{"compound": "InAl4Sb5", "space_group": "I-4", "method": "GGA-PBEsol", "orientationally averaged effective hole mass (harmonic average) [m₀]": 0.149, "polycrystalline shear modulus in the Voigt-Reuss-Hill approximation [GPa]": 27.23, "E_Hill [GPa]": 69.46, "C11 [GPa]": 82.33, "C12 [GPa]": 33.14}
{"compound": "KZnSb", "space_group": "P-6m2", "system": "(11-20) surface, 4.5 Å film", "method": "GGA-PBEsol", "valence band maximum below the vacuum level [eV]": 3.32}
{"compound": "In3GaP2As2", "space_group": "R3m", "system": "Si substituting for P (site 4 of 4), 1 in 12", "method": "HSE", "theoretical width of the largest electronic gap close to E_F [eV]": 0.459, "theoretical energy of the lowest unoccupied state relative to the highest occupied state [eV]": 0.000}
{"compound": "orthorhombic KO₂Cl", "space_group": "Cmcm", "system": "Se-on-Cl substitution (SeCl), site fraction 1/8", "method": "r²SCAN+D3(BJ)-ATM", "substitution energy [eV]": -1.70}
{"compound": "tetragonal V-Ir-Zn compound V₂Ir₃Zn", "space_group": "P4/mmm", "system": "Al-on-Zn substitution (Al_Zn), site fraction 1/4", "method": "HSE", "density of states N(E) averaged over approximately E_F ± 0.4 eV [states/eV per atom]": 0.632}
{"compound": "monoclinic Ag₂HgSiSeTe₃(010) surface", "space_group": "Cm", "system": "8.8 Å thick film", "method": "HSE", "valence band maximum below the vacuum level [eV]": 5.86}
{"compound": "monoclinic Mg₃Se₂Te", "space_group": "Cc", "system": "As-on-Se substitution (AsSe) (site 1 of 2), site fraction 1/16", "method": "SOGGA11-X", "theoretical energy of the lowest unoccupied state relative to the highest occupied state [eV]": 2.717, "net spin magnetisation per cell [μ_B]": 1, "maximum site-projected spin moment [μ_B]": 0.342}
{"compound": "tetragonal AgCd₂InSe₄ (silver cadmium indium selenide)", "space_group": "I4̄2m", "system": "Au-on-Ag substitution (AuAg), site fraction 1/4", "method": "GGA-PBEsol", "substitution energy [eV]": 0.51}
{"compound": "triclinic Ba₂LiAgHfS₅", "space_group": "P1̄", "method": "PBE0", "theoretical bandgap energy [eV]": 2.31}
{"compound": "TiAuAl", "space_group": "F-43m", "method": "GGA-PBEsol", "lowest ω_opt(Γ) (< 0 if imaginary) [cm^-1]": 227.8}
{"compound": "trigonal ScAl₂N₃ (scandium aluminum nitride)", "space_group": "P3m1", "system": "neutral Sc antisite on the Al site (ScAl) (site 3 of 4), supercell of 48 atoms", "method": "DSH", "theoretical width of the largest electronic gap close to E_F [eV]": 5.048, "theoretical energy of the lowest unoccupied state relative to the highest occupied state [eV]": 5.048}
{"compound": "monoclinic Ba₂MgAl₂As₄ (barium magnesium aluminum arsenide)", "space_group": "C2/m", "method": "MACE-MPA-0 (machine-learned potential)", "lowest ω_opt(Γ) (< 0 if imaginary) [cm^-1]": 40.71}
{"compound": "Au-Sn-Bi compound Au₂SnBi", "system": "(001) film, approximately 8 Å in thickness, {10-10}-oriented in the parent hexagonal frame, indium in place of the outermost bismuth", "method": "HSE", "vacuum work function [eV]": 3.97}
{"compound": "rhombohedral RbIrTe₂ (rubidium iridium telluride)", "space_group": "R3̄m", "method": "WC", "orientationally averaged effective hole mass (harmonic average) [m₀]": 1.040}
{"compound": "tetragonal La-Ir-Sn compound LaIrSn₃(100) surface", "space_group": "I4mm", "system": "4.8 Å thick film", "method": "HSE12s", "remark": "doubtful: it includes the strain energy of another functional's geometry", "surface energy per unit area [J m⁻²]": 0.88}
{"compound": "triclinic In₅Ga₃Se₄S₄", "space_group": "P1", "system": "Sb-on-Se substitution (SbSe) (site 2 of 4), site fraction 1/8", "method": "LDA", "remark": "doubtful", "net spin magnetisation per cell [μ_B]": 0.490, "maximum site-projected spin moment [μ_B]": 0.107}